Computed values

Formula; System; Method; Remark; Result
amorphous InGaZnO4 of low density (5.53 g/cm³); O atom (bonded to 3 In and 1 Ga at 1.88 to 2.44 Å), defect-free, quenched sample 1; r2SCAN with semicore states; "such values missed their lab check; a learned potential made the glass"; ¹⁷O C_Q 3.20 MHz
amorphous InGaZnO_x (In/Ga/Zn molar ratio 5/1/3); O atom (bonded to 4 In at 2.15 to 2.22 Å) (the 3rd highest in coupling of 3 such), defect-free, quenched sample 1; DFT-r2SCAN; "such values missed their lab check; a learned potential made the glass"; "¹⁷O C_Q -2.40 MHz; quadrupolar asymmetry parameter ηQ 0.05"
non-crystalline In-Ga oxide of metal composition In:Ga = 1:1; O atom (bonded to 2 In and 2 Ga at 1.94 to 2.28 Å), defect-free, quenched sample 3; HSE06 on r2SCAN geometries; "such values missed their lab check; a learned potential made the glass; the sign means little, as η is near 1"; ¹⁷O C_Q -1.08 MHz